Simulation summary

crystal & space group & case & functional & ionization energy [eV] \\
\hline
In2GaSb3 & I-4m2 & (100) surface, 9.2 Å film & DFT-PBE & 4.52 \\
HfO2 & P42/nmc & (100) surface, 8.9 Å film & DFT (r2SCAN) & 5.34 \\